Calculated properties

MACE-MPA-0 (machine-learned potential) predicts that LiYS$_2$(110) surface (I4$_1$/amd, tetragonal) (film thickness 9.5 Å) has a surface energy σ of 0.87 J m-2.

GGA-PBEsol predicts that an iron atom occupying a palladium lattice site (site 2 of 3) in Sr$_2$Pd$_4$CuGe$_3$ (C222, orthorhombic) (1 of 12 replaced) has a DOS within ~0.4 eV of E$_F$ of 0.525 states/eV per atom, a spin polarisation near the Fermi level of 0.10 %, a total magnetization of the cell of 1.719 Bohr magnetons and a maximum atom-resolved spin moment of 1.784 Bohr magnetons.

r²SCAN gives GaB$_2$P$_2$Sb (P3m1, trigonal) a calculated largest E$_g$ near the Fermi energy of 0.439 eV and a calculated energy of the lowest unoccupied state relative to the highest occupied state of 0.439 eV.

BEEF-vdW gives Mg2YCu2Ge2 (R-3m) a DOS within ~0.2 eV of E$_F$ of 0.231 states/eV per atom.

LDA predicts that TaNb$_8$(100) surface (I4/mmm, tetragonal) (film thickness 9.8 Å) has a calculated VBM–CBM gap of 0.00 eV.

r²SCAN gives Ba2IrO6 (P63mc) a DOS within ~0.4 eV of E$_F$ of 0.618 states/eV per atom.

HSE12s gives TaNi$_5$(100) surface (C2/m, monoclinic) (film thickness 15.2 Å) (remark: doubtful: it includes the strain energy of another functional's geometry) a surface energy σ of 2.28 J m-2.

GGA-PBEsol predicts that a silicon atom occupying a carbon lattice site in Ta$_3$AlC$_2$ MAX phase (1 of 16 replaced) has a DOS within ~0.4 eV of E$_F$ of 0.225 states/eV per atom.